Calculated properties

r²SCAN ΔSCF on r²SCAN+rVV10 geometries gives a surface N atom (bonded to H and Si, and to Si of the adsorbate; donating an H bond to N; 0.1 Å above the adsorbate-free surface's top heavy atom) beside the adsorbed product of the step N-SiH(NMe2)2* + H → N-Si(NMe2)2* + H2 (earlier: SiH(NMe2)3 binds at N-H and loses NMe2 as HNMe2) on β-Si3N4(0001) with 6.0 NH2 and 6.0 NH per nm² (coverage 0.67 per nm²) (remark: its lab check passed, but had no case like this; the product may have lower forms) a N 1s core ionization energy (relative to the vacuum level of the surface with no adsorbate, calibrated using one experimental peak) of 401.35 eV, a ΔEB(N 1s) relative to the substrate line of 0.93 eV, a N 1s core-level shift excluding final-state screening, relative to the same line of the substrate of 0.64 eV and a final-state contribution to the N 1s core-level shift relative to the substrate peak of 0.29 eV.
PBEsol ΔSCF on r²SCAN+rVV10 geometries predicts that an N atom (in C4H12N2Ti; bonded to 2 C and Ti; one of 2 alike) of the adsorbed product of the step Ti(NMe2)3* → Ti(NMe2)2* + NMe2* (earlier: Ti(NMe2)4 dissociates at its bond to NMe2) on clean (111) surface of copper (surface coverage 1.14 nm⁻²) (remark: its lab check passed, but had no case like this; the product may have lower forms; the hole is probably overscreened in this small cell) has a N 1s binding energy (referenced to the Fermi level, calibrated to one measured line) of 398.23 eV.
PBEsol ΔSCF on r²SCAN+rVV10 geometries gives an N atom (in H3N2; bonded to 2 H and N, and to Ti of the surface) of the adsorbed product of the step N2H4 → NHNH2* + H* (N2H4 dissociates at a bond to H) on bare TiN(100) (coverage 0.86 per nm²) (remark: its lab check passed, but had no case like this; the program warned about the relaxation's electronic state; the product may have lower forms) a N 1s binding energy (referenced to the Fermi level, calibrated to one measured line) of 400.72 eV and a ΔEB(N 1s) relative to the substrate line of 3.28 eV.
r²SCAN ΔSCF on r²SCAN+rVV10 geometries predicts that an N atom (in C8H18N2W; bonded to C and W, and to Ga of the surface) of the adsorbed product of the step O-H* + O-W(NtBu)2(NMe2)* → (O)2W(NtBu)2* + HNMe2 (earlier: W(NtBu)2(NMe2)2 binds at O-H and loses NMe2 as HNMe2) on OH-terminated amorphous InGaZnO4 (6.9 OH nm⁻²) (surface coverage 0.86 nm⁻²) (remark: its lab check passed, but had no case like this; one small patch, and a learned potential made the glass; the surface is metastable, as it has a lower form; the product may have lower forms) has a N 1s core ionization energy (relative to the vacuum level of the surface with no adsorbate, calibrated using one experimental peak) of 402.41 eV.